Computed values

Si: silicon with 2 B added and 1 Si removed, structure c02dc7 by r²SCAN => energy from the start -0.81 eV